Calculated properties

Crystal & Case & Method & Remark & Axial component b of the ¹⁰⁷Ag hyperfine tensor (A_∥ = A_iso + 2b) [MHz] \\
\hline
tetragonal germania & Ag incorporated on the Ge sublattice (Ag(Ge)), charge -1, spin 1, about D2h symmetry, nucleus: Ag with 6 O at 2.04 to 2.06 Å, part of the defect and with the most spin & PBEsol on HSE06 geometries & transition-metal guests' couplings missed their lab check; the orbital term is left out, and may be large & 2.59 \\